## Co2 Pd1 Pt1(100) slab in P4/nmm, No. 129, slab thickness = 8.0 Å
GGA-PBEsol results
mean distance to the closest neighbouring atom: 2.462 angstrom
film thickness t from the outermost nuclear positions: 6.764 angstrom
closest atom–atom distance: 2.293 angstrom

## Ge6 Mg1 Rh4(001) slab in I-42m, No. 121, slab thickness = 13.6 Å
r²SCAN results
mean distance to the closest neighbouring atom: 2.455 angstrom
film thickness t from the outermost nuclear positions: 12.89 angstrom
closest atom–atom distance: 2.347 angstrom